DFT results

(100) GeSc2SeTe3 surface [Imm2], 8.6 Å film
functional: PW91
remark: doubtful: it includes the strain energy of another functional's geometry
surface energy per unit area: 0.21 J/m2

(11-20) Cd2SSe surface [P3m1], 6.3 Å film
functional: LAK
remark: doubtful: it includes the strain energy of another functional's geometry
surface energy per unit area: 0.43 J/m2

(110) rock-salt magnesium sulfide surface, 7.3 Å film
functional: PBE+D3(BJ)
remark: doubtful: it includes the strain energy of another functional's geometry
surface energy per unit area: 1.31 J/m2

Ca6AuMg [C2/m], (100) surface, 11.8 Å film
functional: PET-OMAD-S (machine-learned potential)
surface energy per unit area: 0.32 J/m2

(010) CoFe5Ni2 surface [Cmm2], 7.7 Å film
functional: vdW-DF-cx
remark: doubtful: it includes the strain energy of another functional's geometry
surface energy per unit area: 2.97 J/m2

(11-20) A7 antimony surface, 4.4 Å film
functional: PBEsol+D3(BJ)
remark: doubtful: it includes the strain energy of another functional's geometry
surface energy per unit area: 0.67 J/m2

Cd2ZnTe3 [P3m1], (11-20) surface, 4.5 Å film
functional: PW91
remark: doubtful: it includes the strain energy of another functional's geometry
surface energy per unit area: 0.22 J/m2

Ti [P6/mmm], (10-10) surface, 6.6 Å film
functional: DFT-PBE
surface energy per unit area: 2.48 J/m2
observed: Ti (P63/mmc): mean surface energy 1.7 J/m²

(001) Ag7Ca2 surface [Cmcm], 21.4 Å film
functional: SCAN
remark: doubtful: it includes the strain energy of another functional's geometry
surface energy per unit area: 0.89 J/m2

(110) GaInPt surface [F-43m], 11.1 Å film
functional: DFT-PBEsol
remark: doubtful: it includes the strain energy of another functional's geometry
surface energy per unit area: 1.03 J/m2

(110) NiRu surface [P4/mmm], 5.5 Å film
functional: PW91
remark: doubtful: it includes the strain energy of another functional's geometry
surface energy per unit area: 2.50 J/m2

(11-20) Ge4SSnTe4 surface [R3m], 8.4 Å film
functional: DFT (r2SCAN)
remark: doubtful: it includes the strain energy of another functional's geometry
surface energy per unit area: 0.21 J/m2